r2SCAN+rVV10 predicts that an O atom (bonded to Mo, and to C of the surface) of intact adsorbed MoO2Cl2 on hydrogen-free diamond(100) (2×1) symmetric-dimer surface (at a coverage of 0.99/nm²) (remark: partly dissociated, with a bond stretched by over 18%) has a bonded O–Mo distance of 1.97 angstrom, an adsorbate–surface O–C bond length of 1.41 angstrom and a height above the topmost non-hydrogen atom of the adsorbate-free surface of 1.4 angstrom.